Computed values

* polar orthorhombic HfO₂ [Pca2₁], complex formed by Mg at the Hf position and Si at the Hf position, charge -1, spin 1/2, about C1 symmetry, nucleus: Si with 6 O at 1.75 to 1.89 Å, part of the defect, 1.75 Å from the atom with the most spin: DFT-HSE06 (remark: this charge is never the stable one; the electron may be partly the host's own) integrated spin magnetization in the atom's Voronoi volume -0.013 electrons, s-orbital spin population in the atom's PAW sphere -0.004 electrons, l = 1 component of the spin population in the atom's PAW sphere -0.008 electrons, d-orbital spin population in the atom's PAW sphere -0.002 electrons